crystal & symmetry & case & method & remark & ionization energy [eV] \\
\hline
SrCaGe & F-43m & (110) surface plane, thickness t = 13.0 Å & HSE06 & - & 3.30 \\
Pb$_{3}$Sn$_{2}$Se$_{5}$ & - & (010) surface slab, film thickness ~9 Å, {100}-oriented with respect to the parent cubic axes, Zn in place of the outermost Sn & PBEsol & - & 4.64 \\
CsKPdH$_{4}$ & I-4m2 & (100) surface plane, thickness t = 15.2 Å & PBEsol & - & 4.48 \\
Al$_{3}$B$_{5}$N$_{5}$P$_{3}$ & Cm & 2D sheet, number of layers: 2 & HSEsol & doubtful & 5.33 \\
InGaF6 & R-3 & (11-20) surface, 10.3 Å film & PBEsol & - & 9.76 \\
In$_{2}$Al$_{2}$BAs$_{5}$ & R3m & (11-20) surface plane, thickness t = 6.0 Å & r2SCAN+D3(BJ)-ATM & - & 4.83 \\
half-Heusler lithium zinc arsenide & F-43m & (110) surface plane, thickness t = 4.2 Å & HSE06 & - & 4.54 \\
SbSeCl & - & sheet & PBEsol & - & 5.99 \\